Calculations on monoclinic Al4Ga2N3P3 in Cm (+1% biaxial strain in the (100) plane) with PET-OMAD-S (machine-learned potential) yield an energy relative to the unstrained cell of 1.989 meV/atom and a mean in-plane stress, positive in tension of 2.131 GPa.

Calculations on orthorhombic AlGaSe3 in Cmc21 (+2% uniaxial strain along [001]) with PET-OMat-S+D3(BJ) (machine-learned potential) yield an energy relative to the unstrained cell of 2.874 meV/atom and a uniaxial stress, positive in tension of 1.944 GPa.

With SevenNet-l3i5 (machine-learned potential), we obtain for tetragonal lanthanum orthovanadate in I41/amd (+1% uniaxial strain along [100]) an energy relative to the unstrained cell of 0.661 meV/atom and a uniaxial stress, positive in tension of 1.332 GPa.

With PET-OMat-S+D3(BJ) (machine-learned potential), we obtain for C2N2 in Pbca (-1% biaxial strain in the (001) plane) an energy relative to the unstrained cell of 0.167 meV/atom and a mean in-plane stress, positive in tension of -0.134 GPa.

With r²SCAN, we obtain for monoclinic In4AlGa5As8Bi2 in C2 (+2.25% shear strain between [010] and [100]) an energy relative to the unstrained cell of 1.746 meV/atom and a shear stress of 0.925 GPa.

With r²SCAN, we obtain for orthorhombic Al12Ru3Fe in Amm2 (-2.25% biaxial strain in the (001) plane) an energy relative to the unstrained cell of 13.56 meV/atom and a mean in-plane stress, positive in tension of -5.836 GPa.

With r2SCAN+D3(BJ)-ATM, we obtain for Si2C3 in Imma (+2.4% biaxial strain in the (010) plane) an energy relative to the unstrained cell of 23.58 meV/atom and a mean in-plane stress, positive in tension of 13.71 GPa.

Calculations on La4GeSi3 in Pmm2 (-0.75% biaxial strain in the (001) plane) with PET-MAD-S 1.6 (machine-learned potential) yield an energy relative to the unstrained cell of 1.148 meV/atom and a mean in-plane stress, positive in tension of -0.955 GPa.

Calculations on monoclinic Sn2Ca4S3O5 in Pm (+1% biaxial strain in the (001) plane, other dimensions held) with r²SCAN yield an energy relative to the unstrained cell of 1.813 meV/atom and a mean in-plane stress, positive in tension of 1.889 GPa.

Calculations on monoclinic Pd3PtP in C2/m (-1% biaxial strain in the (001) plane) with PET-MAD-S 1.6 (machine-learned potential) yield an energy relative to the unstrained cell of 3.022 meV/atom and a mean in-plane stress, positive in tension of -3.207 GPa.

With PET-OMat-S (machine-learned potential), we obtain for β-molybdenum digermanide in I4/mmm (+3% uniaxial strain along [100]) an energy relative to the unstrained cell of 9.914 meV/atom and a uniaxial stress, positive in tension of 6.712 GPa.

With SevenNet-l3i5 (machine-learned potential), we obtain for orthorhombic Al3InNb12 in Pmmm (+0.75% uniaxial strain along [010]) an energy relative to the unstrained cell of 0.489 meV/atom and a uniaxial stress, positive in tension of 1.159 GPa.

Calculations on rhombohedral CdPb3S2Se2 in R3m (-2.25% biaxial strain in the (11-20) plane, other dimensions held) with GGA-PBEsol yield an energy relative to the unstrained cell of 12.18 meV/atom and a mean in-plane stress, positive in tension of -3.485 GPa.

Calculations on orthorhombic PtCu5TaTi in Pmm2 (-3.6% biaxial strain in the (001) plane, other dimensions held) with PET-MAD-S 1.6 (machine-learned potential) yield an energy relative to the unstrained cell of 44.70 meV/atom and a mean in-plane stress, positive in tension of -16.12 GPa.

With r²SCAN, we obtain for Ba2SrTi3O9 in Cm (+3% shear strain between [001] and [100]) an energy relative to the unstrained cell of 2.963 meV/atom and a shear stress of 2.975 GPa.

Calculations on rhombohedral MgInSb in R3m (-3.6% biaxial strain in the (0001) plane) with PET-OMat-S (machine-learned potential) yield an energy relative to the unstrained cell of 10.80 meV/atom and a mean in-plane stress, positive in tension of -1.701 GPa.

With PET-MAD-S 1.6 (machine-learned potential), we obtain for monoclinic Al2Na2As3 in P21/c (+2.4% biaxial strain in the (010) plane, other dimensions held) an energy relative to the unstrained cell of 6.489 meV/atom and a mean in-plane stress, positive in tension of 1.784 GPa.

Calculations on orthorhombic Ti2BN in Cmcm (+3% uniaxial strain along [010]) with PET-OMat-S (machine-learned potential) yield an energy relative to the unstrained cell of 8.663 meV/atom and a uniaxial stress, positive in tension of 8.556 GPa.

With DFT-LDA, we obtain for trigonal MoW2S2Se2Te2 in P3m1 (+3% biaxial strain in the (0001) plane) an energy relative to the unstrained cell of 24.94 meV/atom and a mean in-plane stress, positive in tension of 6.128 GPa.

With MACE-MPA-0 (machine-learned potential), we obtain for Zr4ZnC2Bi in P-6m2 (-1% biaxial strain in the (10-10) plane) an energy relative to the unstrained cell of 2.079 meV/atom and a mean in-plane stress, positive in tension of -1.877 GPa.

Calculations on BaAg2Pd in Cmcm (-1.6% biaxial strain in the (100) plane) with PET-MAD-S 1.6 (machine-learned potential) yield an energy relative to the unstrained cell of 2.017 meV/atom and a mean in-plane stress, positive in tension of -0.814 GPa.

Calculations on monoclinic SnSi4Ge4C in Cm (+1.5% biaxial strain in the (100) plane) with r2SCAN+SOC yield an energy relative to the unstrained cell of 5.230 meV/atom and a mean in-plane stress, positive in tension of 2.749 GPa.

With r²SCAN, we obtain for rhombohedral Al3Ga4SbAs6 in R3m (+2.25% shear strain between [11-20] and [0001]) an energy relative to the unstrained cell of 1.435 meV/atom and a shear stress of 0.863 GPa.

Calculations on monoclinic TiHfSSe3 in Pm (+1.5% shear strain between [010] and [100]) with r2SCAN+D3(BJ) yield an energy relative to the unstrained cell of 0.203 meV/atom and a shear stress of 0.194 GPa.

With SevenNet-0 (machine-learned potential), we obtain for Fe5Ge2 in Ibam (+2% biaxial strain in the (001) plane) an energy relative to the unstrained cell of 4.575 meV/atom and a mean in-plane stress, positive in tension of 2.885 GPa.

Calculations on triclinic C4H5NO4S in P-1 (-1% biaxial strain in the (100) plane) with r2SCAN+D3(BJ) yield an energy relative to the unstrained cell of 0.086 meV/atom and a mean in-plane stress, positive in tension of -0.136 GPa.

Calculations on tetragonal Pd5PtAs in P4/mmm (-0.75% biaxial strain in the (001) plane) with MACE-MPA-0 (machine-learned potential) yield an energy relative to the unstrained cell of 1.010 meV/atom and a mean in-plane stress, positive in tension of -1.367 GPa.

With GGA-PBEsol, we obtain for orthorhombic dilithium metasilicate (Li2SiO3) in Cmc21 (+3.6% uniaxial strain along [010]) an energy relative to the unstrained cell of 3.907 meV/atom and a uniaxial stress, positive in tension of 3.837 GPa.

With PET-OMat-S (machine-learned potential), we obtain for Cr7Ge in Pm-3 (+2% biaxial strain in the (111) plane) an energy relative to the unstrained cell of 9.464 meV/atom and a mean in-plane stress, positive in tension of 6.360 GPa.

Calculations on tetragonal IrBa2O4 in I4/mmm (+1% biaxial strain in the (001) plane) with PET-OMat-S (machine-learned potential) yield an energy relative to the unstrained cell of 2.135 meV/atom and a mean in-plane stress, positive in tension of 2.035 GPa.

With PET-OMat-S+D3(BJ) (machine-learned potential), we obtain for monoclinic AuAgRb2Cs2P2 in C2 (+2.4% shear strain between [010] and [100]) an energy relative to the unstrained cell of 0.210 meV/atom and a shear stress of 0.107 GPa.

Calculations on BC8 elemental silicon (+2.4% uniaxial strain along [001]) with DFT-LDA yield an energy relative to the unstrained cell of 5.390 meV/atom and a uniaxial stress, positive in tension of 4.084 GPa.